* O-precovered Mo(110) (10.7 O per nm²) with adsorbed MoO2F2, 1.12 nm² cell: rev-vdW-DF2 (remark: the layer rearranges into a higher form than its reference, and a lower one may exist; the layer has a lower arrangement that the search missed) net Bader charge of the adsorbate -1.44 e, work function shift upon adsorption 0.60 eV, maximum harmonic vibrational wavenumber of the adsorbate 664 cm-1